Simulation summary

compound  symmetry  case  functional  E_vac − E_VBM [eV]
PtK2H4  I4/mmm, tetragonal  (100) surface, film thickness 14.2 Å  HSE06@PBE  5.88
SnKCsCl6  F-43m, cubic  (110) surface, film thickness 3.7 Å  HSE06@PBE  8.12